Simulation summary

Within r2SCAN meta-GGA, orthorhombic HfN4Ti2Zr (space group No. 65) (biaxially strained by +1.5% in the (001) plane) is found to have a distance from zirconium to the furthest atom in its first coordination sphere of 2.265 angstrom and an out-of-plane strain ε_⊥ for the (001) orientation of -0.933 %.

monoclinic zirconium disulfide (ZrS2) (space group No. 14) (uniaxially strained by +0.75% along [001]) was studied in DFT (PBEsol), where its distance from zirconium to the furthest atom in its first coordination sphere equals 2.662 angstrom and its average lateral strain equals -0.156 %.

monoclinic ordered Hf0.5Zr0.5O2 (space group No. 7) (biaxially strained by +1.5% in the (001) plane) was studied in DFT (PBE), where its distance from zirconium to the furthest atom in its first coordination sphere equals 2.317 angstrom and its out-of-plane strain ε_⊥ for the (001) orientation equals -1.294 %.

monoclinic C7Ta5Zr2 (space group No. 12) (uniaxially strained by +1.6% along [001]) was studied in DFT (PBEsol), where its distance from zirconium to the furthest atom in its first coordination sphere equals 2.310 angstrom and its average lateral strain equals -0.308 %.

Hf2Zr3Ti2N7 (space group C2/m) (-1% uniaxial strain along [001]) was studied in DFT (PBEsol), where its distance from zirconium to the furthest atom in its first coordination sphere equals 2.282 angstrom and its average lateral strain equals 0.239 %.

Within DFT (PBEsol), HfZrTiN3 (space group Imm2) is found to have a distance from zirconium to the furthest atom in its first coordination sphere of 2.282 angstrom.

Within rVV10, ZrPtS4 (space group C2/m) (+1.6% uniaxial strain along [001]) is found to have a distance from zirconium to the furthest atom in its first coordination sphere of 2.610 angstrom and an average lateral strain of -0.447 %.

Within DFT (PBEsol), ZrPtSi4 (space group Amm2) (at 3 GPa) is found to have a distance from zirconium to the furthest atom in its first coordination sphere of 2.797 angstrom and a volume change of -2.078 %.

orthorhombic N3Ti2Zr (space group No. 71) (biaxially strained by +0.5% in the (010) plane) was studied in DFT (PBE), where its distance from zirconium to the furthest atom in its first coordination sphere equals 2.250 angstrom and its out-of-plane strain ε_⊥ for the (010) orientation equals -0.218 %.

monoclinic ordered Zr0.4Ti0.6N (space group No. 12) (uniaxially strained by +1.2% along [001]) was studied in DFT (PBE), where its distance from zirconium to the furthest atom in its first coordination sphere equals 2.313 angstrom and its average lateral strain equals -0.319 %.

Within DFT (PBEsol), CaPbZr2O6 (space group Amm2) is found to have a distance from zirconium to the furthest atom in its first coordination sphere of 2.286 angstrom.

monoclinic GeHf2O8Zr (space group No. 10) (biaxially strained by -0.5% in the (001) plane) was studied in r2SCAN meta-GGA, where its distance from zirconium to the furthest atom in its first coordination sphere equals 2.118 angstrom and its out-of-plane strain ε_⊥ for the (001) orientation equals 0.594 %.

orthorhombic Ba3O9Ti2Zr (space group No. 25) (biaxially strained by +1.2% in the (001) plane) was studied in r2SCAN meta-GGA, where its distance from zirconium to the furthest atom in its first coordination sphere equals 2.166 angstrom and its out-of-plane strain ε_⊥ for the (001) orientation equals -1.020 %.

orthorhombic Co2Si3TaZr2 (space group No. 36) (biaxially strained by -0.8% in the (001) plane) was studied in DFT (PBEsol), where its distance from zirconium to the furthest atom in its first coordination sphere equals 3.398 angstrom and its out-of-plane strain ε_⊥ for the (001) orientation equals 0.530 %.

monoclinic C7Hf5Zr2 (space group No. 12) (biaxially strained by -3% in the (100) plane) was studied in DFT (PBEsol), where its distance from zirconium to the furthest atom in its first coordination sphere equals 2.306 angstrom and its out-of-plane strain ε_⊥ for the (100) orientation equals 1.721 %.

Within DFT (PBE), monoclinic Co4HfSi4Zr (space group No. 12) (biaxially strained by +1.5% in the (100) plane) is found to have a distance from zirconium to the furthest atom in its first coordination sphere of 3.050 angstrom and an out-of-plane strain ε_⊥ for the (100) orientation of -1.173 %.